Calculated properties

Within r2SCAN, an O atom (bonded to 3 In; 3.30 Å from the defect) at an O vacancy (charge 0; the missing O was bonded to 3 In and 1 Zn; nearest metals Zn at 1.6 Å, In at 1.6 Å, In at 2.3 Å, In at 2.5 Å and Ga at 3.6 Å) in amorphous-phase InGaZnO4 (remark: not checked against measurements; a learned potential made the glass; with the core hole its sign may differ) is found to have an initial-state O 1s binding energy relative to the average for oxygen in the defect-free film of -0.68 eV and an O 1s BE shift (initial state only, same atom, defective minus pristine) of 0.04 eV.

Within harmonic transition-state theory on RPBE//rev-vdW-DF2, the reaction SiHN(CH3)2* → N(CH3)2* + SiH* on Mo(110) is found to have a log₁₀ of the forward rate constant k_f (s⁻¹) at 200 °C of 3.6, a log₁₀ of the forward rate constant k_f (s⁻¹) at 300 °C of 5.0, a log₁₀ of the forward rate constant k_f (s⁻¹) at 400 °C of 6.0 and a log10 k_b (s⁻¹ per site, unit coverages) at 300 °C of 6.6.

Within rev-vdW-DF2, a supported Au_4 cluster on bare α-Al2O3(0001) (most favorable adsorption geometry found, cluster unreacted with the surface) (remark: the same calculation in r2SCAN+rVV10 missed its lab check; the flat form isn't level) is found to have an energy per atom to break the cluster up completely into isolated adatoms on the surface of 1.27 eV, an E_(N−1) + E_1 − E_N (adsorbed clusters and isolated adatom) of 1.78 eV, an E/atom above the bulk metal of 1.08 eV, a binding energy per atom relative to free atoms (positive = bound) of 2.29 eV and a fragmentation energy into adsorbed clusters of 2 and 2 atoms of 0.88 eV.

The reaction O-H* + Hf(NMe2)4 → O-Hf(NMe2)3* + HNMe2 (Hf(NMe2)4 = tetrakis(dimethylamido)hafnium) at a full inhibitor layer of CF3COOH (bound by CF3COOH + OH* → C2O2F3* + H2O; 3.4 per nm²), less one molecule per cell, on amorphous SiO2 film surface with an areal OH density of 4.1/nm² (supercell area of 1.45 nm²) was studied in optB88-vdW//r2SCAN+rVV10 (remark: not checked against measurements; one patch of a glass that a learned potential made; the slab has a lower form), where its energy of the adsorbed products relative to the separated reactants equals -1.95 eV and its ΔE_rxn (separated reactants → separated products) equals -1.45 eV.